{"compound": "BiMgNa", "space_group": "P4/nmm", "method": "r2SCAN+rVV10", "calculated bandgap energy [eV]": 0.74}
{"compound": "Au7Cu", "space_group": "Fm-3m", "method": "r2SCAN", "calculated bandgap energy [eV]": 0.00}